Computed values

In$_4$AuSb$_5$ in R-3m; HSE06 (remark: doubtful); density of states within about 0.2 eV of the Fermi energy: 0.443 states/eV per atom
V$_2$Pt$_3$ in Immm, at 1.5 GPa; BEEF-vdW; mean atomic volume: 14.6 Å³/atom
ZrPd5Ga in P4/mmm; HSE06; density of states within about 0.2 eV of the Fermi energy: 0.144 states/eV per atom; Hill shear modulus: 64.54 GPa; isotropic Young's modulus in the Voigt–Reuss–Hill (VRH) scheme: 171.0 GPa; second-order elastic constant C$_{11}$: 226.5 GPa; second-order elastic constant C$_{12}$: 126.3 GPa; second-order elastic constant C$_{13}$: 136.0 GPa
Ga$_5$BP$_4$Sb$_2$ in P3m1; r2SCAN; mean atomic volume: 21.4 Å³/atom